First-principles data

Formula & Symmetry & System & Functional & Remark & Result \\
\hline
Cu2HgGeS2Te2 & Fmm2 & Mg substituting for Cu, 1 in 8 & DFT (r2SCAN) & - & average DOS within approximately ±0.4 eV of the Fermi level 0.145 states/eV per atom \\
In2Ga13Al9N15P9 & P31m & well-separated dopants & OFR2 & - & average DOS within approximately ±0.4 eV of the Fermi level 0.065 states/eV per atom \\
TaV5C6 & C2/m & neutral C vacancy (site 2 of 2), supercell size: 36 atoms & SG4 & - & average DOS within approximately ±0.4 eV of the Fermi level 0.544 states/eV per atom \\
RhNiGe & F-43m & - & hybrid DFT (HSE06) & - & average DOS within approximately ±0.4 eV of the Fermi level 0.350 states/eV per atom; shear modulus (VRH average) 60.15 GPa; modulus of elasticity (Hill average) 163.1 GPa; C11 287.1 GPa; C12 138.1 GPa; C44 52.11 GPa \\
La3RuTe2 & I4/mmm & K substituting for La (6-fold site), 1 in 15 & DFT (r2SCAN) & - & average DOS within approximately ±0.4 eV of the Fermi level 0.391 states/eV per atom \\
NbMoCr3C2 & Cm & - & r2SCAN+rVV10 & - & average DOS within approximately ±0.4 eV of the Fermi level 0.629 states/eV per atom; energy relative to the composition-weighted average of Mo2Cr3C2 and Nb2Cr3C2 in their C2/m forms 4.379 meV per atom \\
BaYPt2P2 & P-3m1 & neutral P interstitial, supercell size: 24 atoms & mBEEF & - & average DOS within approximately ±0.4 eV of the Fermi level 0.345 states/eV per atom \\
La3Cu & Imm2 & neutral Cu vacancy, supercell size: 36 atoms & hybrid DFT (HSE06) & - & average DOS within approximately ±0.4 eV of the Fermi level 0.912 states/eV per atom \\
inverse Heusler Mn2RuSn & - & - & DFT (r2SCAN) & doubtful: the run may have ended in a false, metastable or unconverged electronic or spin state & average DOS within approximately ±0.4 eV of the Fermi level 0.420 states/eV per atom; spin polarization near E_F 19.02 %; largest on-site spin moment 4.001 μ_B \\
YMnPt6 & P4/mmm & - & DFT (r2SCAN) & - & average DOS within approximately ±0.4 eV of the Fermi level 0.694 states/eV per atom; spin polarization near E_F 6.26 %; largest on-site spin moment 4.214 μ_B \\
MgZr3Pd12 & P4/mmm & - & DFT (r2SCAN) & - & average DOS within approximately ±0.4 eV of the Fermi level 0.345 states/eV per atom \\
ScPt9Sn2 & P4/mmm & - & DFT (r2SCAN) & - & average DOS within approximately ±0.4 eV of the Fermi level 0.458 states/eV per atom \\
Ru2RhCoAl4 & R-3m & neutral antisite Al on the Rh sublattice, supercell size: 32 atoms & DFT-LDA & - & average DOS within approximately ±0.4 eV of the Fermi level 0.351 states/eV per atom \\
LaIrSbO & P4/nmm & - & DFT-LDA & - & average DOS within approximately ±0.4 eV of the Fermi level 0.380 states/eV per atom \\
Ti6NbMoC4 & R3m & - & WC & - & average DOS within approximately ±0.4 eV of the Fermi level 0.746 states/eV per atom \\
LaScGa2 & Fm-3m & neutral H interstitial, supercell size: 32 atoms & hybrid DFT (HSE06) & - & average DOS within approximately ±0.4 eV of the Fermi level 0.366 states/eV per atom \\
CsAgCl3 & I4/mmm & neutral Ag vacancy (6-fold site), supercell size: 40 atoms & DFT (PBEsol) & - & average DOS within approximately ±0.4 eV of the Fermi level 0.250 states/eV per atom \\
NiCu7Zn4 & P-1 & Au dopant on a Cu site (next to 7 Cu, 2 Ni and 3 Zn), on 1 of 14 sublattice sites & DFT (PBEsol) & - & average DOS within approximately ±0.4 eV of the Fermi level 0.342 states/eV per atom \\
CaCo5 & P6/mmm & Ta dopant on a Ca site, on 1 of 6 sublattice sites & BEEF-vdW & - & average DOS within approximately ±0.4 eV of the Fermi level 1.338 states/eV per atom; spin polarization near E_F -74.32 %; total magnetization of the cell 44.83 μ_B; largest on-site spin moment 1.671 μ_B \\
ScIr2Ga4 & R-3m & - & DFT (r2SCAN) & - & average DOS within approximately ±0.4 eV of the Fermi level 0.409 states/eV per atom \\
VMnIrNi & Pmmm & - & DFT (PBEsol) & doubtful & average DOS within approximately ±0.4 eV of the Fermi level 0.808 states/eV per atom; spin polarization near E_F -3.82 %; largest on-site spin moment 1.953 μ_B \\
La2AuAl6Ge4 & R-3m & neutral Al-on-Au antisite, 52-atom cell & DFT (PBEsol) & - & average DOS within approximately ±0.4 eV of the Fermi level 0.335 states/eV per atom \\
TiTaSi4 & F222 & neutral Ti vacancy, supercell size: 36 atoms & vdW-DF2 & - & average DOS within approximately ±0.4 eV of the Fermi level 0.312 states/eV per atom \\
AgCu2I4 & I-4 & neutral Ag vacancy, supercell size: 35 atoms & AM05 & - & average DOS within approximately ±0.4 eV of the Fermi level 0.876 states/eV per atom \\